DFT results

[HSE06] C interstitial near the SiO₂/4H-SiC(11̄00) interface, 1.1 Å into the amorphous SiO2 from interface 1, bonded to 1 C + 1 O at charge +2, bonded to 1 O + 2 Si at charge -2 (remark: one site in one model; this method missed its lab check): vertical level above valence band of 4H-SiC (charge +1 to 0) = 2.06 eV, relaxation energy after the vertical transition (charge +1 to 0) = 0.62 eV, vertical level above valence band of 4H-SiC (charge 0 to +1) = 0.78 eV, relaxation energy after the vertical transition (charge 0 to +1) = 0.66 eV, mass-weighted displacement ΔQ between the charge states (+1/0) = 2.1 amu^½ Å